Relaxed structures from a DFT study of these cases:
- bis(ethylcyclopentadienyl)ruthenium adsorbed on a full inhibitor layer of aniline (bound by aniline → aniline*; 0.9 per nm²) on amorphous Al2O3 with 7.2 F per nm²
- the reaction [C6H6N]H* + Ru(EtCp)2 → [C6H6N]Ru(EtCp)* + EtCpH (Ru(EtCp)2 = bis(ethylcyclopentadienyl)ruthenium) at a full inhibitor layer of aniline (bound by aniline → aniline*; 0.9 per nm²) on amorphous Al2O3 with 7.2 F per nm²

They can include metastable forms and reference structures, such as a clean host or a free molecule. Learned potentials proposed many of the starting structures, and made any amorphous part.

A slab (Al36C20F8H31NO53Ru), relaxed in r2SCAN+rVV10 with the first 52 atoms held:
150
Lattice="10.3634 0 0 -0.0736 10.699 0 0 0 32.5" pbc="T T F"
H 0.559 4.656 6
H 9.607 0.713 6.199
H 5.632 10.403 6.731
O 0.467 5.129 6.829
O 9.748 10.666 6.761
H 9.216 6.821 7.071
O 5.081 10.394 7.52
H 5.85 3.325 7.611
H 1.074 0.032 7.696
O 8.667 6.339 7.703
O 9.895 2.857 7.856
O 7.309 9.059 7.923
O 7.394 1.112 8.008
O 5.21 2.731 8.013
O 2.407 3.369 8.13
Al 9.449 4.684 8.081
Al 1.776 5.05 8.104
O 2.843 6.349 8.106
Al 8.641 10.293 8.097
O 1.708 0.529 8.281
Al 1.059 2.227 8.485
Al 5.694 1.061 8.626
O 7.882 4.029 8.639
O 9.609 8.793 8.656
Al 8.473 2.212 8.85
Al 5.698 9.097 8.78
Al 8.071 7.672 8.858
O 3.776 9.044 9.201
Al 3.864 3.176 9.336
O 0.419 4.942 9.326
O 9.387 0.712 9.424
Al 3.141 7.388 9.432
O 4.031 1.361 9.509
O 6.329 7.542 9.528
Al 2.936 10.63 9.5
O 5.972 10.427 9.972
Al 6.879 4.149 10.114
O 0.801 2.328 10.245
O 5.134 4.168 10.174
Al 10.305 8.272 10.16
O 1.593 7.613 10.329
O 9.011 7.104 10.36
O 7.605 2.534 10.503
O 2.728 4.054 10.619
Al 0.226 0.58 10.739
O 4.096 6.629 10.674
Al 0.954 4.024 10.781
O 1.936 10.629 10.955
O 7.274 5.504 11.122
Al 5.875 6.843 11.183
O 9.971 9.604 11.252
Al 4.009 4.947 11.604
Al 8.875 5.945 11.704
Al 5.905 10.092 11.683
O 10.065 4.609 11.88
Al 8.142 1.841 12.036
Al 1.988 7.24 12.041
O 9.815 1.254 12.242
O 6.354 8.37 12.204
O 7.031 0.557 12.476
O 2.472 5.624 12.513
O 5.217 5.718 12.638
O 0.312 7.449 12.662
Al 2.606 10.425 12.688
O 4.472 10.546 12.664
Al 10.086 9.146 12.906
O 2.765 8.538 12.97
O 8.069 3.229 13.109
O 2.317 1.421 13.342
O 5.256 2.458 13.323
O 8.626 5.933 13.516
O 0.899 10.192 13.607
Al 9.556 4.298 13.704
Al 0.463 1.214 13.768
Al 5.745 0.686 13.94
F 0.427 3.008 13.89
Al 7.063 8.435 13.935
O 8.851 8.546 13.973
Al 3.64 2.323 14.053
Al 6.676 3.146 14.207
Al 2.272 5.22 14.257
Al 5.145 5.929 14.381
Al 9.976 6.958 14.351
O 3.252 3.882 14.545
O 0.565 5.438 14.47
O 6.623 9.964 14.645
Al 2.789 8.131 14.712
O 3.475 6.512 14.809
O 6.49 7.042 14.834
O 6.191 4.624 14.965
F 4.292 1.03 15.077
O 9.527 1.192 15.113
O 6.857 1.662 15.119
F 1.09 7.884 15.163
O 8.753 4.112 15.37
Al 7.656 5.626 15.406
Al 7.936 0.326 15.507
F 3.588 9.254 15.591
F 9.03 6.752 15.87
Al 9.476 2.7 16.181
F 0.677 3.042 16.64
H 2.31 1.333 16.907
F 8.169 10.147 16.881
H 0.112 10.368 17.097
N 7.214 5.55 17.393
C 2.255 0.443 17.515
F 8.432 2.373 17.452
H 5.387 7.498 17.58
C 1.054 10.272 17.616
C 5.805 5.386 17.707
C 4.979 6.502 17.725
H 7.733 4.749 17.757
H 7.587 6.381 17.85
H 5.958 3.248 17.852
C 5.292 4.105 17.881
C 3.61 6.322 17.899
H 2.966 7.193 17.903
C 3.079 5.047 18.044
C 3.924 3.94 18.051
H 2.009 4.906 18.14
H 0.54 7.333 18.065
H 3.508 2.947 18.184
C 3.199 10.651 18.385
H 4.254 0.38 18.526
C 1.364 9.232 18.553
C 0.48 8.068 18.883
H 9.805 8.416 18.89
C 2.697 9.479 19.03
H 8.387 10.343 19.218
H 9.507 2.156 19.512
Ru 1.512 0.472 19.563
H 1.53 3.379 19.794
H 3.231 8.882 19.755
H 7.584 0.856 20.138
C 10.3 1.852 20.177
H 1.813 6.924 20.166
C 0.823 7.383 20.201
C 7.963 10.563 20.198
C 1.206 2.492 20.317
H 0.105 6.595 20.436
H 7.163 9.849 20.401
C 10.269 0.711 21.042
H 0.822 8.106 21.019
C 1.973 1.751 21.267
C 9.025 10.509 21.29
H 9.382 9.483 21.416
H 2.977 1.979 21.59
C 1.173 0.652 21.708
H 8.648 0.089 22.251
H 1.392 10.606 22.434

A slab (Al36C20F8H31NO53Ru), relaxed in r2SCAN+rVV10 with the first 52 atoms held:
150
Lattice="10.3634 0 0 -0.0736 10.699 0 0 0 32.5" pbc="T T F"
H 0.559 4.656 6
H 9.607 0.713 6.199
H 5.632 10.403 6.731
O 0.467 5.129 6.829
O 9.748 10.666 6.761
H 9.216 6.821 7.071
O 5.081 10.394 7.52
H 5.85 3.325 7.611
H 1.074 0.032 7.696
O 8.667 6.339 7.703
O 9.895 2.857 7.856
O 7.309 9.059 7.923
O 7.394 1.112 8.008
O 5.21 2.731 8.013
O 2.407 3.369 8.13
Al 9.449 4.684 8.081
Al 1.776 5.05 8.104
O 2.843 6.349 8.106
Al 8.641 10.293 8.097
O 1.708 0.529 8.281
Al 1.059 2.227 8.485
Al 5.694 1.061 8.626
O 7.882 4.029 8.639
O 9.609 8.793 8.656
Al 8.473 2.212 8.85
Al 5.698 9.097 8.78
Al 8.071 7.672 8.858
O 3.776 9.044 9.201
Al 3.864 3.176 9.336
O 0.419 4.942 9.326
O 9.387 0.712 9.424
Al 3.141 7.388 9.432
O 4.031 1.361 9.509
O 6.329 7.542 9.528
Al 2.936 10.63 9.5
O 5.972 10.427 9.972
Al 6.879 4.149 10.114
O 0.801 2.328 10.245
O 5.134 4.168 10.174
Al 10.305 8.272 10.16
O 1.593 7.613 10.329
O 9.011 7.104 10.36
O 7.605 2.534 10.503
O 2.728 4.054 10.619
Al 0.226 0.58 10.739
O 4.096 6.629 10.674
Al 0.954 4.024 10.781
O 1.936 10.629 10.955
O 7.274 5.504 11.122
Al 5.875 6.843 11.183
O 9.971 9.604 11.252
Al 4.009 4.947 11.604
Al 8.875 5.945 11.703
Al 5.905 10.094 11.684
O 10.066 4.613 11.878
Al 8.144 1.839 12.036
Al 1.989 7.242 12.04
O 9.816 1.252 12.24
O 6.355 8.372 12.201
O 7.037 0.551 12.481
O 2.474 5.628 12.514
O 5.217 5.715 12.636
O 0.314 7.451 12.664
Al 2.609 10.426 12.692
O 4.476 10.543 12.672
Al 10.087 9.147 12.906
O 2.769 8.536 12.973
O 8.074 3.228 13.11
O 2.324 1.423 13.348
O 5.267 2.449 13.331
O 8.629 5.932 13.515
O 0.902 10.193 13.604
Al 9.557 4.299 13.703
Al 0.467 1.217 13.765
Al 5.753 0.685 13.948
F 0.432 3.012 13.87
Al 7.063 8.435 13.929
O 8.85 8.547 13.972
Al 3.648 2.325 14.059
Al 6.687 3.14 14.213
Al 2.275 5.225 14.258
Al 5.142 5.916 14.379
Al 9.973 6.957 14.351
O 3.278 3.899 14.528
O 0.568 5.438 14.471
Al 2.777 8.13 14.715
O 6.625 9.958 14.657
O 3.48 6.52 14.818
O 6.488 7.037 14.812
O 6.193 4.616 14.965
F 4.295 1.035 15.087
O 9.535 1.189 15.104
O 6.871 1.658 15.125
F 1.078 7.883 15.164
O 8.757 4.112 15.376
Al 7.65 5.63 15.403
Al 7.953 0.322 15.51
F 3.461 9.328 15.6
F 9.024 6.751 15.87
Al 9.502 2.7 16.173
F 0.737 2.999 16.557
F 8.178 10.17 16.904
H 1.948 10.371 17.292
N 7.108 5.594 17.36
F 8.527 2.366 17.487
H 4.33 10.461 17.546
H 5.243 3.682 17.585
C 5.688 5.79 17.621
C 4.845 4.686 17.691
H 7.391 4.675 17.708
C 5.19 7.081 17.75
H 5.85 7.939 17.678
H 2.825 4.022 17.941
C 3.485 4.88 17.902
H 7.646 6.287 17.878
C 3.832 7.263 17.986
C 2.979 6.167 18.059
H 3.456 8.27 18.123
H 1.92 6.315 18.239
H 0.435 10.512 18.192
C 4.589 0.493 18.319
H 6.831 0.658 18.331
H 1.754 1.934 18.326
C 1.523 10.501 18.291
C 5.876 0.976 18.718
C 2.098 1.089 18.934
H 1.804 9.633 18.893
C 3.586 1.183 19.077
H 7.483 8.982 19.09
C 5.677 1.97 19.725
H 8.903 8.199 19.792
H 1.642 1.216 19.921
C 4.27 2.093 19.948
H 7.322 7.409 19.902
C 7.835 8.376 19.927
H 6.455 2.525 20.226
H 5.018 7.847 20.292
Ru 4.9 0.081 20.453
H 3.793 2.769 20.643
C 4.987 8.664 20.994
C 7.567 9.079 21.253
H 8.127 10.017 21.291
H 2.793 8.878 21.394
C 6.121 9.368 21.514
C 3.803 9.21 21.579
H 7.951 8.459 22.073
C 5.62 10.349 22.43
C 4.196 10.252 22.472
H 6.299 0.34 22.999
H 3.61 0.155 23.077

A slab (Al36C20F8H31NO53Ru), relaxed in r2SCAN+rVV10 with the first 52 atoms held:
150
Lattice="10.3634 0 0 -0.0736 10.699 0 0 0 32.5" pbc="T T F"
H 0.559 4.656 6
H 9.607 0.713 6.199
H 5.632 10.403 6.731
O 0.467 5.129 6.829
O 9.748 10.666 6.761
H 9.216 6.821 7.071
O 5.081 10.394 7.52
H 5.85 3.325 7.611
H 1.074 0.032 7.696
O 8.667 6.339 7.703
O 9.895 2.857 7.856
O 7.309 9.059 7.923
O 7.394 1.112 8.008
O 5.21 2.731 8.013
O 2.407 3.369 8.13
Al 9.449 4.684 8.081
Al 1.776 5.05 8.104
O 2.843 6.349 8.106
Al 8.641 10.293 8.097
O 1.708 0.529 8.281
Al 1.059 2.227 8.485
Al 5.694 1.061 8.626
O 7.882 4.029 8.639
O 9.609 8.793 8.656
Al 8.473 2.212 8.85
Al 5.698 9.097 8.78
Al 8.071 7.672 8.858
O 3.776 9.044 9.201
Al 3.864 3.176 9.336
O 0.419 4.942 9.326
O 9.387 0.712 9.424
Al 3.141 7.388 9.432
O 4.031 1.361 9.509
O 6.329 7.542 9.528
Al 2.936 10.63 9.5
O 5.972 10.427 9.972
Al 6.879 4.149 10.114
O 0.801 2.328 10.245
O 5.134 4.168 10.174
Al 10.305 8.272 10.16
O 1.593 7.613 10.329
O 9.011 7.104 10.36
O 7.605 2.534 10.503
O 2.728 4.054 10.619
Al 0.226 0.58 10.739
O 4.096 6.629 10.674
Al 0.954 4.024 10.781
O 1.936 10.629 10.955
O 7.274 5.504 11.122
Al 5.875 6.843 11.183
O 9.971 9.604 11.252
Al 4.009 4.947 11.604
Al 8.875 5.945 11.703
Al 5.906 10.094 11.684
O 10.066 4.613 11.878
Al 8.145 1.839 12.036
Al 1.989 7.242 12.04
O 9.817 1.252 12.24
O 6.355 8.372 12.201
O 7.038 0.551 12.481
O 2.474 5.629 12.514
O 5.218 5.715 12.636
O 0.315 7.452 12.665
Al 2.609 10.426 12.691
O 4.476 10.544 12.672
Al 10.087 9.148 12.906
O 2.769 8.536 12.973
O 8.075 3.228 13.109
O 2.325 1.424 13.346
O 5.267 2.448 13.329
O 8.629 5.932 13.515
O 0.903 10.194 13.603
Al 9.558 4.3 13.702
Al 0.468 1.217 13.765
Al 5.753 0.685 13.949
F 0.433 3.013 13.867
Al 7.063 8.435 13.93
O 8.851 8.548 13.973
Al 3.648 2.325 14.057
Al 6.687 3.139 14.211
Al 2.276 5.226 14.257
Al 5.143 5.917 14.379
Al 9.974 6.958 14.352
O 3.281 3.9 14.525
O 0.569 5.439 14.472
Al 2.778 8.131 14.714
O 6.626 9.959 14.659
O 3.481 6.521 14.817
O 6.489 7.037 14.813
O 6.195 4.615 14.963
F 4.295 1.036 15.088
O 9.535 1.19 15.104
O 6.871 1.659 15.125
F 1.08 7.884 15.165
O 8.76 4.112 15.375
Al 7.651 5.629 15.403
Al 7.953 0.324 15.511
F 3.464 9.329 15.598
F 9.024 6.75 15.87
Al 9.506 2.702 16.172
F 0.744 2.997 16.552
F 8.174 10.181 16.911
H 1.99 10.357 17.309
N 7.108 5.578 17.359
F 8.534 2.376 17.49
H 5.231 3.678 17.579
C 5.688 5.782 17.619
H 4.38 10.482 17.567
C 4.838 4.684 17.685
H 7.383 4.653 17.698
C 5.198 7.076 17.748
H 5.864 7.93 17.678
H 2.813 4.032 17.927
C 3.479 4.887 17.891
H 7.651 6.261 17.886
C 2.98 6.176 18.046
C 3.84 7.267 17.977
H 3.468 8.276 18.109
H 1.92 6.331 18.219
H 0.468 10.503 18.192
C 4.623 0.523 18.335
H 1.771 1.93 18.318
C 1.555 10.496 18.301
H 6.864 0.705 18.372
C 5.902 1.019 18.746
C 2.118 1.093 18.935
H 1.832 9.636 18.916
C 3.605 1.202 19.086
H 7.487 9.012 19.072
C 5.684 2.009 19.754
H 8.9 8.208 19.762
H 1.655 1.227 19.917
H 7.309 7.435 19.872
C 7.834 8.396 19.903
C 4.273 2.117 19.965
H 6.451 2.565 20.273
H 5.009 7.881 20.294
Ru 4.92 0.112 20.467
H 3.783 2.78 20.664
C 4.993 8.696 21.001
C 7.58 9.09 21.237
H 8.148 10.024 21.278
H 2.801 8.941 21.408
C 6.138 9.389 21.512
C 3.818 9.254 21.595
H 7.967 8.461 22.049
C 5.654 10.377 22.431
C 4.228 10.295 22.484
H 6.344 0.374 22.983
H 3.651 0.217 23.081

A slab (Al36C20F8H31NO53Ru), relaxed in r2SCAN+rVV10 with the first 52 atoms held:
150
Lattice="10.3634 0 0 -0.0736 10.699 0 0 0 32.5" pbc="T T F"
H 0.559 4.656 6
H 9.607 0.713 6.199
H 5.632 10.403 6.731
O 0.467 5.129 6.829
O 9.748 10.666 6.761
H 9.216 6.821 7.071
O 5.081 10.394 7.52
H 5.85 3.325 7.611
H 1.074 0.032 7.696
O 8.667 6.339 7.703
O 9.895 2.857 7.856
O 7.309 9.059 7.923
O 7.394 1.112 8.008
O 5.21 2.731 8.013
O 2.407 3.369 8.13
Al 9.449 4.684 8.081
Al 1.776 5.05 8.104
O 2.843 6.349 8.106
Al 8.641 10.293 8.097
O 1.708 0.529 8.281
Al 1.059 2.227 8.485
Al 5.694 1.061 8.626
O 7.882 4.029 8.639
O 9.609 8.793 8.656
Al 8.473 2.212 8.85
Al 5.698 9.097 8.78
Al 8.071 7.672 8.858
O 3.776 9.044 9.201
Al 3.864 3.176 9.336
O 0.419 4.942 9.326
O 9.387 0.712 9.424
Al 3.141 7.388 9.432
O 4.031 1.361 9.509
O 6.329 7.542 9.528
Al 2.936 10.63 9.5
O 5.972 10.427 9.972
Al 6.879 4.149 10.114
O 0.801 2.328 10.245
O 5.134 4.168 10.174
Al 10.305 8.272 10.16
O 1.593 7.613 10.329
O 9.011 7.104 10.36
O 7.605 2.534 10.503
O 2.728 4.054 10.619
Al 0.226 0.58 10.739
O 4.096 6.629 10.674
Al 0.954 4.024 10.781
O 1.936 10.629 10.955
O 7.274 5.504 11.122
Al 5.875 6.843 11.183
O 9.971 9.604 11.252
Al 4.009 4.947 11.604
Al 8.876 5.941 11.699
Al 5.905 10.093 11.685
O 10.063 4.604 11.877
Al 8.141 1.842 12.038
Al 1.991 7.243 12.039
O 9.814 1.253 12.243
O 6.353 8.37 12.206
O 7.032 0.556 12.48
O 2.473 5.628 12.513
O 5.217 5.714 12.641
O 0.314 7.453 12.655
Al 2.608 10.43 12.689
O 4.474 10.547 12.669
Al 10.087 9.148 12.906
O 2.772 8.541 12.97
O 8.065 3.228 13.113
O 2.32 1.425 13.349
O 5.259 2.453 13.339
O 8.627 5.933 13.502
O 0.901 10.194 13.607
Al 9.548 4.298 13.704
Al 0.463 1.217 13.77
Al 5.748 0.687 13.946
F 0.422 3.009 13.888
Al 7.063 8.431 13.937
O 8.852 8.548 13.972
Al 3.642 2.323 14.071
Al 6.68 3.147 14.221
Al 2.271 5.223 14.257
Al 9.972 6.95 14.332
Al 5.143 5.92 14.386
O 3.266 3.894 14.54
O 0.564 5.433 14.464
Al 2.785 8.128 14.709
O 6.628 9.962 14.652
O 3.475 6.514 14.816
O 6.484 7.041 14.838
O 6.191 4.623 14.982
F 4.287 1.021 15.088
O 9.531 1.188 15.117
O 6.86 1.663 15.127
F 1.084 7.88 15.137
O 8.753 4.11 15.375
Al 7.647 5.627 15.44
Al 7.94 0.331 15.512
F 3.517 9.26 15.638
F 9.026 6.749 15.844
Al 9.494 2.702 16.184
F 0.712 3.016 16.612
F 8.137 10.218 16.93
H 1.738 10.458 16.931
H 9.912 8.518 17.134
N 7.24 5.587 17.417
F 8.505 2.391 17.497
H 5.277 7.412 17.549
C 5.843 5.346 17.742
C 4.94 6.4 17.742
H 2.023 1.299 17.761
H 7.791 4.813 17.794
C 1.95 0.221 17.912
H 6.141 3.228 17.939
H 7.593 6.427 17.892
C 5.421 4.04 17.965
C 3.593 6.141 17.984
H 2.884 6.962 18.006
H 10.135 5.969 18.072
C -0.009 8.207 18.065
C 4.073 3.792 18.178
C 3.155 4.838 18.187
H 3.737 2.774 18.332
H 2.104 4.632 18.342
H 2.823 10.549 18.31
H 10.216 0.279 18.406
C 0.064 6.875 18.585
H 6.66 8.783 18.605
C 0.704 10.581 18.834
C 0.551 9.105 19.026
C 7.096 8.639 19.581
H 0.91 0.364 19.807
C 0.669 6.944 19.88
Ru 9.187 8.115 19.895
H 7.879 10.686 20.01
H 6.705 6.481 20.09
C 0.974 8.315 20.144
C 7.15 7.431 20.349
C 7.741 9.665 20.335
H 0.879 6.107 20.529
H 1.437 8.699 21.042
C 7.839 7.699 21.574
C 8.193 9.087 21.561
H 8.175 5.734 22.304
H 8.725 9.603 22.347
C 8.035 6.742 22.704
H 5.929 6.474 23.154
H 8.954 6.998 23.239
C 6.848 6.756 23.671
H 6.702 7.753 24.09
H 7.002 6.059 24.496

A slab (Al36C6F8H13NO53), relaxed in r2SCAN+rVV10 with the first 52 atoms held:
117
Lattice="10.3634 0 0 -0.0736 10.699 0 0 0 25" pbc="T T F"
H 0.559 4.656 6
H 9.607 0.713 6.199
H 5.632 10.403 6.731
O 0.467 5.129 6.829
O 9.748 10.666 6.761
H 9.216 6.821 7.071
O 5.081 10.394 7.52
H 5.85 3.325 7.611
H 1.074 0.032 7.696
O 8.667 6.339 7.703
O 9.895 2.857 7.856
O 7.309 9.059 7.923
O 7.394 1.112 8.008
O 5.21 2.731 8.013
O 2.407 3.369 8.13
Al 9.449 4.684 8.081
Al 1.776 5.05 8.104
O 2.843 6.349 8.106
Al 8.641 10.293 8.097
O 1.708 0.529 8.281
Al 1.059 2.227 8.485
Al 5.694 1.061 8.626
O 7.882 4.029 8.639
O 9.609 8.793 8.656
Al 8.473 2.212 8.85
Al 5.698 9.097 8.78
Al 8.071 7.672 8.858
O 3.776 9.044 9.201
Al 3.864 3.176 9.336
O 0.419 4.942 9.326
O 9.387 0.712 9.424
Al 3.141 7.388 9.432
O 4.031 1.361 9.509
O 6.329 7.542 9.528
Al 2.936 10.63 9.5
O 5.972 10.427 9.972
Al 6.879 4.149 10.114
O 0.801 2.328 10.245
O 5.134 4.168 10.174
Al 10.305 8.272 10.16
O 1.593 7.613 10.329
O 9.011 7.104 10.36
O 7.605 2.534 10.503
O 2.728 4.054 10.619
Al 0.226 0.58 10.739
O 4.096 6.629 10.674
Al 0.954 4.024 10.781
O 1.936 10.629 10.955
O 7.274 5.504 11.122
Al 5.875 6.843 11.183
O 9.971 9.604 11.252
Al 4.009 4.947 11.604
Al 8.876 5.944 11.703
Al 5.901 10.093 11.683
O 10.067 4.61 11.88
Al 8.141 1.838 12.036
Al 1.989 7.243 12.042
O 9.814 1.253 12.24
O 6.35 8.371 12.202
O 7.029 0.555 12.477
O 2.478 5.63 12.518
O 5.217 5.715 12.639
O 0.312 7.449 12.66
Al 2.603 10.427 12.693
O 4.47 10.544 12.669
Al 10.083 9.145 12.905
O 2.766 8.536 12.978
O 8.068 3.229 13.106
O 2.315 1.424 13.345
O 5.251 2.457 13.319
O 8.628 5.927 13.515
O 0.896 10.192 13.604
Al 9.559 4.294 13.702
Al 0.456 1.212 13.771
Al 5.743 0.686 13.942
F 0.428 3.007 13.885
Al 7.06 8.438 13.932
O 8.846 8.542 13.967
Al 3.636 2.328 14.055
Al 6.673 3.142 14.2
Al 2.277 5.23 14.261
Al 9.973 6.956 14.349
Al 5.143 5.922 14.381
O 3.269 3.897 14.549
O 0.57 5.437 14.469
Al 2.77 8.138 14.721
O 6.615 9.961 14.652
O 3.481 6.528 14.828
O 6.492 7.035 14.816
O 6.189 4.616 14.968
F 4.288 1.04 15.082
O 9.517 1.186 15.107
O 6.852 1.663 15.115
F 1.07 7.879 15.161
O 8.765 4.112 15.369
Al 7.658 5.624 15.392
Al 7.929 0.329 15.527
F 3.413 9.343 15.624
F 9.025 6.751 15.866
Al 9.482 2.694 16.18
F 0.704 2.97 16.62
F 8.133 10.171 16.916
F 8.434 2.386 17.447
N 7.166 5.517 17.36
H 5.109 3.82 17.528
H 7.36 4.549 17.627
C 4.824 4.852 17.701
C 5.787 5.854 17.671
H 6.196 7.965 17.807
H 2.742 4.409 17.945
C 3.496 5.188 17.938
H 7.796 6.105 17.899
C 5.441 7.186 17.865
C 4.113 7.511 18.114
C 3.142 6.516 18.15
H 2.107 6.777 18.34
H 3.841 8.548 18.26

A slab (Al36C20F8H31NO53Ru), relaxed in r2SCAN+rVV10 with the first 52 atoms held:
150
Lattice="10.3634 0 0 -0.0736 10.699 0 0 0 32.5" pbc="T T F"
H 0.559 4.656 6
H 9.607 0.713 6.199
H 5.632 10.403 6.731
O 0.467 5.129 6.829
O 9.748 10.666 6.761
H 9.216 6.821 7.071
O 5.081 10.394 7.52
H 5.85 3.325 7.611
H 1.074 0.032 7.696
O 8.667 6.339 7.703
O 9.895 2.857 7.856
O 7.309 9.059 7.923
O 7.394 1.112 8.008
O 5.21 2.731 8.013
O 2.407 3.369 8.13
Al 9.449 4.684 8.081
Al 1.776 5.05 8.104
O 2.843 6.349 8.106
Al 8.641 10.293 8.097
O 1.708 0.529 8.281
Al 1.059 2.227 8.485
Al 5.694 1.061 8.626
O 7.882 4.029 8.639
O 9.609 8.793 8.656
Al 8.473 2.212 8.85
Al 5.698 9.097 8.78
Al 8.071 7.672 8.858
O 3.776 9.044 9.201
Al 3.864 3.176 9.336
O 0.419 4.942 9.326
O 9.387 0.712 9.424
Al 3.141 7.388 9.432
O 4.031 1.361 9.509
O 6.329 7.542 9.528
Al 2.936 10.63 9.5
O 5.972 10.427 9.972
Al 6.879 4.149 10.114
O 0.801 2.328 10.245
O 5.134 4.168 10.174
Al 10.305 8.272 10.16
O 1.593 7.613 10.329
O 9.011 7.104 10.36
O 7.605 2.534 10.503
O 2.728 4.054 10.619
Al 0.226 0.58 10.739
O 4.096 6.629 10.674
Al 0.954 4.024 10.781
O 1.936 10.629 10.955
O 7.274 5.504 11.122
Al 5.875 6.843 11.183
O 9.971 9.604 11.252
Al 4.009 4.947 11.604
Al 8.885 5.923 11.679
Al 5.895 10.098 11.688
O 10.067 4.579 11.882
Al 8.132 1.856 12.047
Al 2 7.245 12.041
O 9.806 1.269 12.237
O 6.336 8.375 12.214
O 7.009 0.578 12.479
O 2.476 5.625 12.526
O 5.214 5.711 12.651
O 0.331 7.46 12.661
Al 2.598 10.438 12.694
O 4.461 10.566 12.669
Al 10.087 9.146 12.905
O 2.771 8.544 12.974
O 8.044 3.24 13.133
O 2.293 1.446 13.338
O 5.225 2.498 13.338
O 8.639 5.942 13.45
O 0.897 10.199 13.6
Al 9.504 4.322 13.727
Al 0.442 1.216 13.762
Al 5.735 0.707 13.937
Al 7.057 8.437 13.948
F 0.362 3.008 13.98
O 8.842 8.548 13.959
Al 3.609 2.345 14.069
Al 6.648 3.179 14.231
Al 2.252 5.235 14.27
Al 9.929 6.947 14.308
Al 5.142 5.953 14.391
O 0.54 5.436 14.488
O 3.186 3.878 14.622
Al 2.737 8.146 14.717
O 6.606 9.975 14.652
O 3.464 6.54 14.823
O 6.486 7.045 14.861
O 6.131 4.629 15.043
F 4.272 1.05 15.083
O 9.51 1.158 15.097
O 6.83 1.676 15.119
F 1.041 7.875 15.162
O 8.684 4.118 15.43
Al 7.911 0.341 15.56
F 3.342 9.386 15.603
Al 7.563 5.626 15.651
F 8.978 6.736 15.817
Al 9.428 2.666 16.157
F 0.557 3.017 16.813
F 8.108 10.055 16.883
F 8.377 2.029 17.316
H 6.851 4.48 17.479
N 6.982 5.491 17.532
H 10.212 5.599 17.547
H 4.689 4.1 17.572
C 4.549 5.164 17.737
C 5.662 6.016 17.71
H 8.434 7.645 17.667
H 6.286 8.077 17.717
C 5.451 7.394 17.824
H 2.426 4.982 17.939
C 3.27 5.665 17.943
C 4.173 7.89 18.038
C 3.077 7.032 18.113
H 4.027 8.96 18.108
H 2.08 7.429 18.268
H 9.917 8.261 18.345
C 9.802 6.087 18.421
C 9.165 7.46 18.441
H 6.709 2.711 18.628
H 8.529 10.162 19.268
C 7.004 3.222 19.53
Ru 8.058 5.193 19.585
C 10.149 5.732 19.734
H 9.042 2.407 19.832
C 8.557 7.409 19.823
H 6.746 8.538 19.841
H 5.241 4.524 20.031
H 0.475 4.955 20.031
C 8.244 3.048 20.173
C 6.228 4.172 20.286
C 8.371 9.865 20.307
C 7.693 8.493 20.385
C 9.368 6.561 20.611
H 9.339 9.852 20.816
H 7.748 10.624 20.782
H 5.45 6.852 21.18
C 8.249 3.907 21.32
C 6.98 4.583 21.412
H 7.447 8.255 21.425
H 9.385 6.526 21.692
H 9.063 4.015 22.023
H 4.415 5.674 21.983
C 5.288 6.315 22.116
C 6.516 5.499 22.498
H 7.337 6.161 22.79
H 5.051 7.044 22.892
H 6.296 4.892 23.385
